## cubic lithium oxide (Fm3̄m, no. 225), (111) slab, d_slab = 10.5 Å
MS2 results
electron affinity: 0.85 eV

## gamma-gallium selenide (R3m, no. 160), ultrathin sheet, 2 monolayers
PBE+D3(BJ) results
average nearest-neighbor distance: 2.461 Å
out-of-plane distance between the outermost atoms: 12.76 Å
average spacing between adjacent layers: 7.948 Å

## Li4NCl (R-3m), (11-20) surface, 3.6 Å film
revPBE results
computed bandgap: 1.24 eV

## In2GaAl2P5 (R3m), (11-20) surface, 4.0 Å film
r2SCAN0+D4 results
ionization energy: 6.68 eV

## Ge7SeTe6 (R3), neutral Se-on-Te antisite (site 1 of 2), 28-atom cell, from the pure elements
SCAN results
remark: doubtful: it includes the strain energy of another functional's geometry
E_f: -0.22 eV

## NiTiSi₂, film with its surfaces parallel to the (001) planes, ca. 10 Å thick, in the ordered crystal's own setting, outermost Ti sites occupied by Ta
PBEsol results
density of electronic states g(E) within roughly 0.2 eV on either side of the Fermi level: 0.638 states/eV per atom

## monoclinic Al₆CuRu₂ (C2/m, no. 12), (100) slab, d_slab = 16.7 Å
WC results
remark: doubtful: it includes the strain energy of another functional's geometry
surface energy per unit area: 1.75 J/m²

## ZnSiP2 (R3m), (11-20) surface, 3.8 Å film
PET-MAD-S 1.6 (machine-learned potential) results
surface energy per unit area: 0.60 J/m²